r2SCAN run on Bi6PbO12 (space group P-1) finished: LTC in the direction of easiest heat flow at room temperature from the phonon Boltzmann equation at the r2SCAN level = 1.22 W/m-K
r2SCAN run on Cd3Li2Cl8 (space group C2/m) finished: LTC in the direction of easiest heat flow at room temperature from the phonon Boltzmann equation at the r2SCAN level = 1.78 W/m-K